First-principles data

According to WC, Sr<sub>2</sub>TiSnO<sub>6</sub> (Fm-3m) (at 6 GPa) has a theoretical band gap of 3.31 eV.

At the LDA level, ordered In<sub>0.5</sub>Ga<sub>0.5</sub>AlO<sub>3</sub> (Cm) (+0.75% biaxial strain in the (010) plane) shows a theoretical band gap of 2.62 eV.